Calculated properties

r2SCAN meta-GGA gives the F_Cu substitutional defect at the Σ5(310)[001] STGB in fcc Cu (one F atom per 0.20 nm² of GB area, tension normal to the GB at 0 K, lateral lattice parameters fixed, 40-site bicrystal, minimum width 3.6 Å, GB spacing 12 Å, strain relative to the length of the clean bicrystal) a distance between the Cu-F neighbours that the load stretches most (at 0% strain) of 2.12 Å and a centre-to-nearest-nucleus radius of the biggest void at 0% elongation of 2.0 Å.